formula; system; theory; distance between the central Si and the leaving O [angstrom]; magnitude of the imaginary wavenumber [1/cm]; Si-O distance (forming bond) [angstrom]; entering group–reaction centre–leaving group angle [°]
first transition state in the aqueous cleavage of the Si-O bond of Si(CH2CH2CF3)(CH3)2-OSiH3 (a cluster model of a silylated oxide or low-k film) by OH⁻; "3 further explicit waters, etchant at 1 mol/L, associative path; at this point: Si-O forms"; B3LYP-D4/C-PCM; 1.741; 111; 2.448; 178